Simulation summary

crystal; theory; remark; result
AlSb0.8125As0.1875/aluminum antimonide heterojunction, coherently strained to (001)-oriented In0.25Ga0.75Sb; HSE06+SOC; -; "CBM of the second layer relative to the first layer 0.187 eV; VBM of the first layer relative to the second layer -0.0146 eV; calculated bandgap of the first layer 1.28 eV; calculated bandgap of the second layer 1.46 eV"
GaAs0.875Sb0.125/In0.125Al0.125Ga0.75As on GaAs(001); HSE06+SOC; -; "CBM of the second layer relative to the first layer 0.00426 eV; VBM of the first layer relative to the second layer 0.219 eV; calculated bandgap of the first layer 1.06 eV; calculated bandgap of the second layer 1.28 eV"
Ge0.875Si0.125/germanium heterojunction, coherently strained to (001)-oriented Ge; HSE06+SOC; -; "CBM of the second layer relative to the first layer -0.0162 eV; VBM of the first layer relative to the second layer -0.0796 eV; calculated bandgap of the first layer 0.811 eV; calculated bandgap of the second layer 0.716 eV"
gallium arsenide/In0.1875Al0.25Ga0.5625P heterojunction, coherently strained to (001)-oriented GaAs; HSE06+SOC; -; "CBM of the second layer relative to the first layer 0.128 eV; VBM of the first layer relative to the second layer 0.505 eV; calculated bandgap of the first layer 1.30 eV; calculated bandgap of the second layer 1.94 eV"
Cd0.375Zn0.625Te/zinc telluride heterojunction, coherently strained to (001)-oriented Cd0.375Zn0.625Te; HSE06+SOC; -; "CBM of the second layer relative to the first layer 0.235 eV; VBM of the first layer relative to the second layer -0.0732 eV; calculated bandgap of the first layer 1.62 eV; calculated bandgap of the second layer 1.78 eV"
GaSb/In0.5625Al0.4375As0.1875Sb0.8125 on GaSb(001); HSE06+SOC; -; "CBM of the second layer relative to the first layer 0.116 eV; VBM of the first layer relative to the second layer 0.157 eV; calculated bandgap of the first layer 0.589 eV; calculated bandgap of the second layer 0.862 eV"
zinc selenide/MgTe0.0625S0.9375 heterojunction, coherently strained to (001)-oriented ZnSe; HSE06+SOC; -; "CBM of the second layer relative to the first layer 0.495 eV; VBM of the first layer relative to the second layer 0.811 eV; calculated bandgap of the first layer 2.32 eV; calculated bandgap of the second layer 3.63 eV"
MgS0.6875Se0.1875Te0.125/Zn0.4375Hg0.5625Se heterojunction, coherently strained to (001)-oriented InP; HSE06+SOC; -; "CBM of the second layer relative to the first layer -1.75 eV; VBM of the first layer relative to the second layer -0.866 eV; calculated bandgap of the first layer 3.30 eV; calculated bandgap of the second layer 0.690 eV"
GaAs0.25P0.75/In0.0625Al0.75Ga0.1875As0.3125P0.6875 on In0.1875Ga0.8125P(001); HSE06+SOC; -; "CBM of the second layer relative to the first layer -0.358 eV; VBM of the first layer relative to the second layer 0.379 eV; calculated bandgap of the first layer 2.02 eV; calculated bandgap of the second layer 2.04 eV"
aluminum arsenide/aluminum phosphide heterojunction, coherently strained to (001)-oriented AlAs0.4375P0.5625; HSE06+SOC; -; "CBM of the second layer relative to the first layer -0.273 eV; VBM of the first layer relative to the second layer 0.534 eV; calculated bandgap of the first layer 1.82 eV; calculated bandgap of the second layer 2.08 eV"
Si0.875Ge0.125/Si0.71875Ge0.28125 on Si(110); HSE06+SOC; -; "CBM of the second layer relative to the first layer 0.0296 eV; VBM of the first layer relative to the second layer -0.170 eV; calculated bandgap of the first layer 1.02 eV; calculated bandgap of the second layer 0.876 eV"
Al0.125In0.875Sb/Al0.375In0.625Sb heterojunction, coherently strained to (001)-oriented InSb; HSE06+SOC; -; "CBM of the second layer relative to the first layer 0.250 eV; VBM of the first layer relative to the second layer 0.0447 eV; calculated bandgap of the first layer 0.234 eV; calculated bandgap of the second layer 0.528 eV"
In0.4375Al0.375Ga0.1875As/Ga0.5In0.5As heterojunction, coherently strained to (001)-oriented InP; HSE06+SOC; -; "CBM of the second layer relative to the first layer -0.358 eV; VBM of the first layer relative to the second layer -0.190 eV; calculated bandgap of the first layer 1.20 eV; calculated bandgap of the second layer 0.652 eV"
Zn0.375Cd0.625Se/Cd0.5625Mg0.4375S0.6875Te0.3125 on Zn0.625Cd0.375Se(001); HSE06+SOC; -; "CBM of the second layer relative to the first layer 0.367 eV; VBM of the first layer relative to the second layer -0.225 eV; calculated bandgap of the first layer 1.60 eV; calculated bandgap of the second layer 1.74 eV"
potassium niobate/LaSc0.75Ga0.25O3 heterojunction, coherently strained to (001)-oriented LaScO3; a dielectric-dependent hybrid+SOC; this method failed a lab check: barrier for electrons; CBM of the second layer relative to the first layer 3.30 eV
indium phosphide/Al0.4375In0.5625As heterojunction, coherently strained to (001)-oriented InP; HSE06+SOC; -; "CBM of the second layer relative to the first layer 0.140 eV; VBM of the first layer relative to the second layer -0.231 eV; calculated bandgap of the first layer 1.38 eV; calculated bandgap of the second layer 1.29 eV"